Simulation summary

crystal & space group & theory & result \\
\hline
Ni1 Se3 Sr1 U1 & Cmcm, orthorhombic & r2SCAN & sizes of spin moments (with spin-orbit coupling, Ni) 0.38 μB; sizes of spin moments (with spin-orbit coupling, U) 2.07 μB; net spin moment (with spin-orbit coupling) 1.91 μB per formula unit \\
Ag2 Ge1 Pd1 Se4 & I-4, tetragonal & r²SCAN+rVV10 & interband ε2 (0.5 eV) 35; interband ε2 (0.75 eV) 23; interband ε2 (1 eV) 11; interband ε2 (1.25 eV) 4.2; interband ε2 (1.5 eV) 6.1; interband ε2 (2 eV) 4.3 \\